SrZn3Ga in I4mm by WC => E_form -0.31 eV per atom
TiCoCuZn in F-43m by r2SCAN+SOC => near-Fermi-level density of states (DOS, window half-width ≈ 0.2 eV) 0.515 states/eV per atom, maximum local spin moment 1.540 μB, highest atom-resolved orbital moment mL in absolute value 0.053 μB
Zr2Ti2Ge3 in C2/m, No. 12 by PET-OMat-S (machine-learned potential) => lowest q = 0 optical phonon frequency ν_opt (minus sign if imaginary) 83.45 1/cm
Ba2BiTaO6 in C2/m by r²SCAN (remark: doubtful: it includes the strain energy of another functional's geometry) => E_form -2.81 eV per atom
Co4PtNi3 in C2/m, No. 12 by LDA => magnetic moment per atom 1.09 μB/atom
ScHfIrCo in F-43m, No. 216, ε_biax = +1% in the (110) plane by MS-PBEl => magnetic moment per atom 0.26 μB/atom
Mn2Fe3Co2Pt in C2/m, No. 12, +3.6% [001] uniaxial strain, lateral dimensions fixed by GGA-PBEsol => near-Fermi-level density of states (DOS, window half-width ≈ 0.2 eV) 0.649 states/eV per atom, spin polarisation in the vicinity of the Fermi level 19.21 %, maximum local spin moment 3.044 μB, uniaxial stress (tension positive) 8.939 GPa
NbW4Co5 in P4/mmm by BLYP => mean atomic volume 14.0 A^3/atom
tellurobismuthite (Bi2Te3), +1.6% [0001] uniaxial strain by HSE06+D3 => mean strain normal to the load axis -0.294 %
Ca3NiMnO6 in R-3c, No. 167 by GGA-PBEsol (remark: not the ground state) => extinction coefficient at 589 nm 0.124, refractive index at a wavelength of 193 nm 1.959, extinction coefficient at 193 nm 1.010
Pd9Ni2Au in P4/mmm, No. 123, external pressure of 3 GPa by r²SCAN => near-Fermi-level density of states (DOS, window half-width ≈ 0.4 eV) 1.172 states/eV per atom, spin polarisation in the vicinity of the Fermi level -47.94 %, maximum local spin moment 1.036 μB
BaRu3Cu2 in P6/mmm by r²SCAN => E_form 0.39 eV per atom
TiPt2S3Se3 in P3m1 by r2SCAN+D3(BJ) => calculated bandgap 0.25 eV
V2SSe3 in Pmn21, No. 31 by r2SCAN+rVV10 => E_form -0.91 eV per atom
TlAgSe in P4/nmm, No. 129 by r2SCAN+rVV10 => ρ_calc 8.629 g/cm3, average nearest-neighbour interatomic distance 2.924 Å, lattice parameter a 4.307 Å, cell length c 8.118 Å, ⟨d⟩ from the Ag site to its 4 NNs 2.769 Å; vs measured: TlAgSe (TiNiSi type, Pnma): density 8.93 g/cm³ (X-ray diffraction)
C6H4FNO2 in P1, No. 1, external pressure of 2 GPa by rVV10 (remark: doubtful) => hole conductivity effective mass (directional harmonic mean) 2.409 m₀